TASK gives O vacancy with added H near the amorphous Al₂O₃/amorphous InGa₃Zn₂O₈ interface (d_int = 0.3 Å (in a-InGa₃Zn₂O₈, from interface #1)) (remark: one site in one model; one charge is only metastable; the passivant doesn't stay bonded at the defect; includes a wider rearrangement of the stack; its depth differs with its charge; the same calculation in HSE06 missed its lab check) a +3/+2 trap level above the valence band edge of amorphous InGa₃Zn₂O₈ of 3.87 eV. ωB97M-V/SMD//B3LYP-D4 with no outer waters predicts that the C₂H₄O₂ molecule in water (singlet, protonated at carboxyl O; ligand, in any protonation state: acetate) has an E_HOMO of -10.770 eV, a LUMO energy level (E_LUMO, potentially a diffuse state) of 0.988 eV, a continuum solvation energy of -27.4 kJ/mol and a net dipole moment of 2.73 D. HSE06 on r2SCAN+rVV10 geometries gives a bilayer of WSSe (Se-W-S from the bottom) on WSSe (S-W-Se from the bottom) in AbA BaB stacking (registry given bottom first, anions in caps) (remark: not checked against measurements) a calculated band gap of 1.98 eV. LAK + Landauer transport predicts that O interstitial at the asymmetric 70° (10 6̄ 4̄ 1)/(8 6̄ 2̄ 9̄) grain boundary in hcp Ru (number 100 of 137 candidate sites, most stable first, ranked by a machine-learned force field, solute areal density 0.99 nm⁻²) (remark: the same calculation in r2SCAN missed its lab check on pure metals' clean boundaries) has an impurity-induced excess boundary resistance (resistance × area) of 0.068 fΩ m², a specific resistance of 0.833 fΩ m², a ⟨R⟩ for electrons impinging from the (10 6̄ 4̄ 1) grain of 54.1 %, a ⟨R⟩ for electrons impinging from the (8 6̄ 2̄ 9̄) grain of 59.6 % and an areal Landauer conductance of 0.6822 ×10¹⁵ S/m². r2SCAN predicts that monoclinic ZrO₂ (space group P21/c) with 6.25% Si on the cation sublattice, the dopants stacked plane by plane in adjacent cation planes perpendicular to the c axis of the polar phase (no external stress, supercell composition Zr₃₀Si₂O₆₄) (remark: not checked against measurements; the monoclinic phase is strongly distorted) has an energy difference from the polar Pca2_1 phase, E − E(Pca2_1) of -55.7 meV per formula unit. r2SCAN gives Mg substituting for Si (MgSi) in beta-Si₃N₄ in P6₃/m, no. 176 (charge -2, Cs symmetry, local vibrational mode: the 3rd highest of 3, mostly of atoms other than the defect's Mg) (remark: may lie within the host's longitudinal optical band) a KE(N)/KE(mode) for N at 1.94 Å from defect Mg (higher ratio of 2 such atoms) of 0.70, a fractional contribution of a nearby silicon atom to the kinetic energy of the mode (greater of 2 such contributions) of 0.09, a normalised kinetic energy distribution (KED) weight of the Si atom contributing less to the mode out of 2 nearby of 0.08 and a fractional contribution to the mode's kinetic energy from the smaller contributor of 2 nitrogen atoms 1.94 Å from the defect's magnesium of 0.03. r2SCAN gives W on Hf's site next to interstitial H in monoclinic HfO2 in P21/c (charge -1, C1 symmetry, local vibrational mode: the 2nd highest of 2, a bend or wag of H across its bond to W) a harmonic frequency shift on replacing the defect's hydrogen with deuterium of -334.7 cm^-1 and a harmonic H/D frequency ratio with the defect's H replaced by D of 1.377. r2SCAN gives an N dangling bond (backed by three Si) with added H near the interface of Si3N4 on Si(111) (d_int = 5.1 Å (in a-Si₃N₄, from interface #1)) (remark: one site in one model; a lower structure may be missing; not checked against measurements) a passivation reaction energy ΔEr (products minus reactants, H₂ molecules as the atom reservoir, EF at mid-gap of Si) of -0.46 eV. HSE06 on r2SCAN geometries gives an O vacancy (charge +1; the missing O was bonded to 1 In and 2 Ga; nearest metals Ga at 1.8 Å, Ga at 1.9 Å, In at 2.7 Å, Zn at 3.4 Å and In at 3.5 Å) in amorphous oxide with a metal composition of In:Ga:Zn = 1:3:2 (remark: not checked against measurements; a learned potential made the glass; this form is never the stable one in HSE06) a standard deviation of the full EPR spectrum due to In, Ga and H hyperfine splittings of 46.3 mT, a square root of the second central moment of the full EPR spectrum due to In, Ga and H hyperfine interactions without the nucleus contributing most of 32.4 mT and an effective fraction of the ~170-atom cell over which the spin is delocalised (participation ratio) of 0.047. DD-r2SCAN gives a native O interstitial (Oᵢ) in bixbyite In₂O₃ (net spin moment: 1 μB for charge +1, 0 μB for charge 0) a ΔQ (+1/0) of 2.92 amu^½ Å and a max. atomic displacement, +1/0 of 0.26 Å. r2SCAN gives Ta substituting for Ca (TaCa) in α-CaF₂ (remark: this charge state isn't settled) a nearest-neighbour Ta–F distance, charge state -1 of 2.06 Å, a tantalum displacement from the lattice site in the -1 charge state of 0.68 Å, a nearest-neighbour Ta–F distance, charge state -2 of 2.09 Å, a tantalum displacement from the lattice site in the -2 charge state of 0.91 Å, a nearest-neighbour Ta–F distance, charge state -3 of 2.24 Å and a tantalum displacement from the lattice site in the -3 charge state of 0.47 Å. r2SCAN predicts that O_i near the a-Al₂O₃/a-InGaZnO₄ interface (5.0 Å into the amorphous Al2O3 from interface 2, bonded to 2 Al + 1 O at charge 0, bonded to 3 Al at charge -2, Fermi level at the VBM of amorphous InGaZnO4, against O2 molecules) (remark: one site in one model; not converged with the cell's size; not checked against measurements) has an E_f (q = -1) of 1.90 eV. HSE06 on r2SCAN geometries gives an H atom (of a hydroxyl; nearest O at 0.970 and 2.01 Å; its O has Zn at 1.93 Å (which has 4 O), Zn at 2.01 Å (4 O)) at interstitial H (charge +1; as a hydroxyl; nearest metals Zn at 2.5 Å, Zn at 2.7 Å, Zn at 2.8 Å, Ga at 2.8 Å and Ga at 3.1 Å) in a-GaZnO (Ga:Zn = 1:2) (remark: such values missed their lab check, which had only other elements; a learned potential made the glass; includes a lasting rearrangement of the glass) a ²H quadrupole coupling constant C_Q of 0.282 MHz and an electric-field-gradient (EFG) asymmetry η of 0.08. harmonic transition-state theory on rev-vdW-DF2 predicts that the dissociation of adsorbed CCHCHCCCHO into adsorbed CCHCHCCCO and H on Rh(211) (remark: this method missed its lab check on barriers) has a log10 of the rate constant of the forward reaction in s⁻¹ at 200 °C of 7.4, a log10 of the rate constant of the forward reaction in s⁻¹ at 300 °C of 8.4, a log10 of the rate constant of the forward reaction in s⁻¹ at 400 °C of 9.1 and a log10(k_rev/s⁻¹) at 300 °C, per site at unit coverages of 7.4. r2SCAN+rVV10 predicts that Zr(NEtMe)4 adsorbed on bare TiN(100) (adsorbed as the whole molecule, 0.56 per square nanometre) has a length of the shortest adsorbate-to-surface N-Ti bond of 2.31 Å, a length of the shortest adsorbate-to-surface Zr-N bond of 2.32 Å, a maximum adsorption-induced Zr–N bond length change of 0.169 Å, a maximum adsorption-induced C–N bond length change of 0.025 Å and a maximum adsorption-induced C–H bond length change of -0.014 Å. RPBE//rev-vdW-DF2 gives an adlayer of PF3 on Ni(111) (0.85 nm² cell) (remark: not checked against measurements; at best metastable in rev-vdW-DF2; a forced packing, past saturation) an average chemisorption or physisorption energy per adsorbate at 7.1 per nm², negative if bound of 0.95 eV.